{"compound": "CaGa2S4", "space_group": "I4/m", "method": "r2SCAN", "electron effective mass [m₀]": 0.62}
{"compound": "CIn4Cl6O", "space_group": "R3m", "system": "at 1 GPa", "method": "rVV10", "remark": "doubtful", "electron effective mass [m₀]": 0.65}
{"compound": "ZrHfSi₄C₆", "space_group": "Cm", "system": "under biaxial strain of -1% in the (001) plane", "method": "HSE06", "electron effective mass [m₀]": 0.33}
{"compound": "matlockite-type BiOI", "method": "rVV10", "electron effective mass [m₀]": 0.25}